Calculated properties

[MACE-MPA-0 (machine-learned potential)] In6Al3GaP2As8 (C2): compression modulus = 63 GPa
[r²SCAN] In2AlBSb4 (P1), neutral In vacancy (site 1 of 2), 32-atom cell: electronic DOS in a window of about ±0.4 eV centered on the Fermi energy = 0.236 states/eV per atom
[MGGAC] W2MoCrN4 (P-6m2), neutral C interstitial, 32-atom cell: electronic DOS in a window of about ±0.4 eV centered on the Fermi energy = 0.507 states/eV per atom
[r2SCAN+SOC] NbPt2 (Immm, #71), Ag_{Nb}, 1 in 9: electronic DOS in a window of about ±0.4 eV centered on the Fermi energy = 0.591 states/eV per atom
[MACE-MPA-0 (machine-learned potential)] Ca2VN3 (Cmc21, #36), neutral vanadium interstitial, 36-atom cell, from the pure elements: defect formation energy = 2.4 eV
[optB88-vdW] Hf3ZrIn3(0001) slab (P63/m, #176), 12.5 Å film: vacuum work function = 4.5 eV
[HLE17] MgZnSe2 (Pmn21), (100) surface, 8.2 Å film: ionization energy = 7.5 eV
[LDA] InGa4AlSb6 (Pm), neutral Ga vacancy (site 2 of 4), 24-atom cell, from the pure elements (remark: doubtful: it includes the strain energy of another functional's geometry): defect formation energy = 2.2 eV
[GGA-PBEsol] Ru2CuAl3(110) slab (P4/mmm, #123), 8.6 Å film: γ_surf = 2.1 J/m^2
[GGA-PBEsol] VPd3, thin film exposing the (111) face, about 11 Å thick: total magnetic moment per atom = 0.2 μB per atom
[LDA (VWN)] TiNb2Ge (Cmcm, #63) (remark: doubtful: it includes the strain energy of another functional's geometry): excess enthalpy over a mechanical mixture of Cmcm Ti3Ge and Cmcm Nb3Ge = 45.41 meV atom⁻¹
[GGA-PBEsol] ScNbCo2(110) slab (P4/mmm, #123), 4.3 Å film: mean NN distance = 2.401 Å, film thickness (nucleus to nucleus) = 2.360 Å, shortest interatomic distance = 2.331 Å
[r2SCAN+rVV10] BaV2CoO8(11-20) slab (P-3, #147), 7.7 Å film: maximum spin magnetic moment on a single atom = 1.910 μB
[rVV10] SnGe4SiN8 (I-4, #82), Al_{Ge}, 1 in 8 (remark: doubtful: it includes the strain energy of another functional's geometry): energy of substitution = -2.0 eV
[r2SCAN+D3(BJ)] Sc2ZrPd3 (P4/mmm, #123), B_{i}^{0}, 24-atom cell: electronic DOS in a window of about ±0.4 eV centered on the Fermi energy = 0.647 states/eV per atom
[GGA-PBEsol] Pd3In (Pm-3m), (311) surface, 7.2 Å film: computed band-gap energy = 0.0 eV
[r2SCAN+SOC] Ba2Sr3InGa5 (P-6m2, #187), Sc_{Sr} (14-fold site), 1 in 12: electronic DOS in a window of about ±0.4 eV centered on the Fermi energy = 0.558 states/eV per atom
[r²SCAN] Fe2CoPdNi2, thin film exposing the (100) face, about 11 Å thick (on the ordered crystal's own axes), with Mn for the outermost Ni: vacuum work function = 3.7 eV
[HSE] Sc2Ti2Sn2O (I4/mmm, #139): electronic DOS in a window of about ±0.4 eV centered on the Fermi energy = 0.680 states/eV per atom
[HSE] MoO2Cl2 (Cc, #9), V_{Cl}^{0} (site 2 of 2), 30-atom cell (remark: doubtful: the result may have an error that comes from the set-up or the analysis): maximum spin magnetic moment on a single atom = 0.430 μB
[MS-B86bl] L12 TiIr3: electronic DOS in a window of about ±0.4 eV centered on the Fermi energy = 0.696 states/eV per atom
[r²SCAN] Hf3TaN4 (Pmm2, #25), Zr_{Hf} (site 2 of 3), 1 in 12: energy of substitution = -0.1 eV
[PET-OMat-S (machine-learned potential)] Ca2CuZn4Si3 (C222, #21), Sn_{Si} (4-fold site), 1 in 9: energy of substitution = -0.1 eV
[rVV10] Mo3ReS6Te2 (Pmm2), Cl substituting for S (site 2 of 3), 16.7% Cl: electronic DOS in a window of about ±0.4 eV centered on the Fermi energy = 0.312 states/eV per atom
[SevenNet-l3i5 (machine-learned potential)] Ni2Co5Ru3 (Amm2): compression modulus = 252 GPa
[r²SCAN] NiAuSn6(11-20) slab (R-3, #148), 12.7 Å film: computed band-gap energy = 0.0 eV
[PET-MAD-S 1.6 (machine-learned potential)] MgSc2B6 (P6/mmm, #191): compression modulus = 151 GPa
[r2SCAN+SOC] ZrIr(001) slab (Cmcm, #63), 6.5 Å film (remark: doubtful: it includes the strain energy of another functional's geometry): γ_surf = 2.2 J/m^2
[r²SCAN] Zr5FePt2 (Pbam, #55): formation energy = -0.6 eV per atom
[HSE] Au7In6Sb2 (P-3m1), neutral In vacancy (site 3 of 3), 45-atom cell: electronic DOS in a window of about ±0.4 eV centered on the Fermi energy = 0.338 states/eV per atom
[r²SCAN] TaNb3AsP3 (Cm): electronic DOS in a window of about ±0.4 eV centered on the Fermi energy = 0.213 states/eV per atom
[r²SCAN] BaPdGa (P213): electronic DOS in a window of about ±0.4 eV centered on the Fermi energy = 0.641 states/eV per atom